## isolated Al adatom on Pt(100)
transition-state theory on r2SCAN+rVV10 results
remark: this method missed its lab check on barriers
single-path hopping rate in the most favorable direction at 25 °C: 2.6e-11 s⁻¹
single-path hopping rate in the most favorable direction at 100 °C: 1.4e-06 s⁻¹
single-path hopping rate in the most favorable direction at 250 °C: 0.33 s⁻¹
single-path hopping rate in the most favorable direction at 400 °C: 320 s⁻¹

## a single Mg adatom on Si(111), with one F on each top Si atom
transition-state theory on PBEsol with r2SCAN+rVV10's prefactor results
remark: the same calculation in r2SCAN+rVV10 missed its lab check on barriers; an idealized termination
single-path hopping rate in the most favorable direction at 25 °C: 140000 s⁻¹
single-path hopping rate in the most favorable direction at 100 °C: 4.5e+06 s⁻¹
single-path hopping rate in the most favorable direction at 250 °C: 2.3e+08 s⁻¹
single-path hopping rate in the most favorable direction at 400 °C: 2.1e+09 s⁻¹